First-principles data

Formula; Symmetry; Method; Result
C11H17N3O4S; P-1; r²SCAN+rVV10; "hole effective mass m_h* at 11° from [010] 7.4 m₀; hole mass 30° off the bc-plane normal 24 m₀; hole effective mass at 16° from the normal to the ab plane 37 m₀"
CsKHgF6; P3m1; DFT-r2SCAN; ab-plane hole mass 15 m₀
Rb₂Mo(O₂)₄; No. 14; DFT-r2SCAN; "hole effective mass m_h* normal to the (001) plane 24 m₀; hole effective mass along the b axis 34 m₀; hole effective mass along [100] 42 m₀"
Sr₃CeTh₂N₆; No. 12; DFT-r2SCAN; "hole effective mass at 13° from the a axis 0.91 m₀; hole effective mass along the b axis 1.1 m₀; hole effective mass at 13° from the normal to the ab plane 1.4 m₀"